| compound | symmetry | case | method | remark | result |
|---|---|---|---|---|---|
| hcp Ru(10-11) roughened by 0.5 monolayer of its own atoms on random lattice sites | - | mean of 2 samples, cut with its top layer 0.34 Å above the next, 105 Å² surface cell | PBEsol + Boltzmann transport | the same calculation in r2SCAN missed its lab check | non-specularity 1 − p of electron scattering (0 if specular) 0.882; one surface's contribution to (ρ − ρ_0)d in a thick film, averaged over all current directions 7.99 μΩ cm nm; Δρ·d per surface, thick-film limit, I ∥ [1-210] 8.00 μΩ cm nm; Δρ·d per surface, thick-film limit, I ∥ [10-1-2] 7.97 μΩ cm nm |
| SiMe2(NMe2)2 adsorbed on bare Mo(110) | - | coverage 0.89 per nm², intact | r2SCAN+rVV10 | at best metastable, as a reacted form is lower in r2SCAN+rVV10 | total Bader charge summed over the adsorbate atoms, net of nuclear charge -0.15 e; work function change upon adsorption -1.79 eV |
| gaseous Sn(SMe)4⁻ | - | doublet, anion of: tetrakis(methanethiolato)tin | ωB97X-D3(BJ) | - | E_ZPE 4.242 eV |
| an isolated pair of neutral Sc and Zr atoms | - | lowest electronic state found, relative to the separate atoms | scalar-relativistic ωB97M-V | not checked against measurements | interaction potential at an internuclear distance of 0.25 Å 8893.6 eV; interaction potential at an internuclear distance of 0.3 Å 5877.7 eV; interaction potential at an internuclear distance of 0.35 Å 4057.5 eV; interaction potential at an internuclear distance of 0.4 Å 2792.8 eV; interaction potential at an internuclear distance of 0.45 Å 1991.2 eV; interaction potential at an internuclear distance of 0.5 Å 1467.7 eV |
| zincblende boron monophosphide | - | substitutional Mo on the B site, charge -1 | r2SCAN meta-GGA | - | Mo-P bond length (4 nearest P atoms) 2.22 Å; longitudinal force constant Φ_L(Mo–P) for the 4 P atoms nearest to Mo 18.3 eV/Å² |
| substrate-free Hf0.5Zr0.5O2 film with a thickness of 4 cation layers, cut parallel to the (001) plane of the polar Pca21 crystal | - | polar axis c, Hf and Zr in alternate planes, bare, faces named by its polarization as cut | r2SCAN on r2SCAN+rVV10 geometries | not checked against measurements; the film left that phase as it relaxed, and what it became depends on the search | surface excess energy per unit area relative to the parent crystal, averaged over both sides 1.508 J/m²; E − E(bulk monoclinic P21/c) 677.7 meV per cation; electron potential energy in vacuum outside the positive polar surface minus that outside the negative one 0.00 eV |
| Si-C bond breaking by OH⁻ in the water-solvated SiF3-CH3 cluster model of a low-permittivity organosilicate | - | 2 further explicit waters, etchant at 1 mol/L, associative path | ωB97M-V/SMD//B3LYP-D4 | this method missed its lab check | ΔG_RC relative to isolated reactants (T = 25 °C) 31.8 kJ mol⁻¹; ΔG‡(TS1) vs. separated reactants (Si–O formation + H transfer, 25 °C) 34.8 kJ mol⁻¹; Gibbs free energy change for forming the intermediate adduct from the separated reactants at 25 °C -58.1 kJ mol⁻¹; Gibbs energy of the second transition state relative to the separated reactants (Si-O forms, Si-C breaks and H transfer, 25 °C) 83.6 kJ/mol; ΔG(separated reactants → product complex) at 25 °C -158.4 kJ mol⁻¹ |
| 3C-SiC | F-43m | interstitial As, charge +1, 2 unpaired electrons | r2SCAN meta-GGA | - | As-Si bond length (3 nearest Si atoms) 2.21 Å; longitudinal force constant Φ_L(As–Si) for the 3 Si atoms nearest to As 14.2 eV/Å²; separation between arsenic and its 4th closest neighboring silicon atom 2.23 Å; bond-stretching force constant k between As and its 4th closest Si atom 13.0 eV/Å² |